Simulation summary

cubic CsPN2 [Fd-3m] by MACE-MPA-0 (machine-learned potential) => B_0 140 GPa
tetragonal Ta3Mo5 [P4mm] by PET-MAD-S 1.6 (machine-learned potential) => B_0 176 GPa
Y3AgAl3Si2 [P-62m] by PBEsol => B_0 92 GPa
VGeP [P4/nmm] by HISS => B_0 180 GPa
monoclinic Cs2Rb2TlBr5 [C2] by PBEsol => B_0 13 GPa
ZnCd2 [Fm-3m] by PET-OMat-S (machine-learned potential) => B_0 44 GPa
triclinic LuBr2Cl [P1] by optB88-vdW => B_0 13 GPa
tetragonal HfZrSn [I4mm] by PET-OMat-S (machine-learned potential) => B_0 104 GPa
monoclinic Sb2Ga2S5Se [C2] by SevenNet-l3i5 (machine-learned potential) => B_0 14 GPa
Sc2ZrAgCu2Al3 [Amm2] by PET-OMat-S (machine-learned potential) => B_0 97 GPa
trigonal SrLaAg2Sb2 [P-3m1] by PBEsol => B_0 57 GPa
triclinic CdScAlSe3Te [P1] by MACE-MPA-0 (machine-learned potential) => B_0 25 GPa
tetragonal TaW7 [P4/mmm] by PET-OMAD-S (machine-learned potential) => B_0 279 GPa
orthorhombic Al4NP3 [Amm2] by PET-OMat-S+D3(BJ) (machine-learned potential) => B_0 97 GPa
monoclinic Ag2CdGeS3Se [Cm] by SevenNet-0 (machine-learned potential) => B_0 48 GPa
orthorhombic Al5P3O3 [Pmm2] by PBEsol => B_0 82 GPa
monoclinic Sn5S4Te [C2/m] by PET-OMAD-S (machine-learned potential) => B_0 52 GPa
rhombohedral TiTa3Zr2N6 [R32] by PET-OMat-S (machine-learned potential) => B_0 290 GPa
orthorhombic CdAlInO4 [Imma] by PBEsol => B_0 156 GPa
TiIrGe [F-43m] by HSE06 => B_0 182 GPa
YIn2Sc3O6 [C2/m] by MACE-MPA-0 (machine-learned potential) => B_0 97 GPa
Mg4HfGe3O12 [P-1] by PBEsol => B_0 192 GPa
Ti2AuC MAX phase by PBEsol => B_0 176 GPa
orthorhombic Rb2CaBrClI2 [Immm] by rev-vdW-DF2 => B_0 17 GPa
Ti2Co2Al [Immm] by PBEsol => B_0 170 GPa
rhombohedral Hg4SSe2Te [R3m] by PET-OMat-S (machine-learned potential) => B_0 40 GPa
rhombohedral CsIrO2 [R-3m] by PBEsol => B_0 130 GPa
monoclinic InGa2BAsP3 [Cm] by PET-OMat-S (machine-learned potential) => B_0 74 GPa
Ca2NiPtN [P4/mmm] by PBEsol => B_0 96 GPa
ZrVNbN3 [P3m1] by HSE06 => B_0 310 GPa
orthorhombic TiNiB [Cmcm] by PBEsol => B_0 223 GPa
CuNbGe [I4/mmm] by PET-OMat-S (machine-learned potential) => B_0 154 GPa